Computed values

When an antimony-for-molybdenum substitution in hexagonal MoC in P63/mmc, No. 194 (1 in 18) is calculated with PET-OMAD-S (machine-learned potential), the substitution energy is 5.09 eV. We ran PBEsol on a (1 0 0)-oriented surface of monoclinic Re2SiGe in P21, No. 4 (4.8 Å film) and found that its density of states within about 0.2 eV of the Fermi level is 0.707 states/eV per atom.